Calculated properties

Crystal & Space group & System & Theory & Remark & EA [eV] & observed \\
\hline
GaAlN$_{2}$ & #123 & (110) face, thickness t = 16.6 Å & optB88-vdW & - & 3.80 & - \\
rutile SnO2 & P42/mnm & (001) surface, 6.4 Å film & DFT (PBEsol) & - & 6.05 & SnO2 (P42/mnm): electron affinity = 4.9 eV \\
wurtzite AlP & P63mc & (10-10) surface, 6.7 Å film & PBE+D3 & - & 3.88 & - \\
GeSn$_{2}$S$_{3}$Se$_{3}$ & #8 & 2D sheet, 2 layers thick & r²SCAN+rVV10 & doubtful & 5.34 & - \\
Sb$_{2}$Se$_{3}$ & #62 & 2D sheet, 2 layers thick & HSE06@PBE & - & 4.05 & Sb2Se3 (Pnma): electron affinity = 4.15 eV \\
LaLuO$_{3}$ & #156 & (11-20) face, thickness t = 3.8 Å & DFT (PBE) & - & 1.65 & - \\
VMoO$_{5}$ & #85 & 2D sheet, 1L & rVV10 & - & 5.82 & - \\
LiGaS$_{2}$ & #156 & (11-20) face, thickness t = 7.6 Å & DFT (PBEsol) & - & 4.07 & - \\
β-Si$_{3}$N$_{4}$ & - & (0001) face, thickness t = 5.8 Å & DFT (PBE) & - & 3.77 & Si3N4 (amorphous): electron affinity = 2.1 eV \\
InGaPSb & #156 & (11-20) face, thickness t = 4.2 Å & DFT-LDA & - & 3.95 & - \\
MgZnSe$_{2}$ & #186 & (10-10) face, thickness t = 10.6 Å & rVV10 & - & 4.76 & - \\
c-BN & - & (110) face, thickness t = 7.7 Å & DFT (PBE) & - & 4.12 & BN (cubic, F-43m): electron affinity = -0.3 eV \\
3R-MoS2 & R3m & sheet, 1 layer & HSE06@PBE & - & 3.73 & MoS2 (P63/mmc): electron affinity = 4 eV \\
Bi$_{2}$O$_{3}$ & #167 & (0001) face, thickness t = 4.6 Å & PBE+D3(BJ) & - & 2.62 & - \\
GaS & #166 & 2D sheet, 2 layers thick & DFT-LDA & - & 4.25 & - \\
chalcopyrite AgInS2 & I-42d & (110) surface, 4.1 Å film & DFT (PBEsol) & - & 4.06 & - \\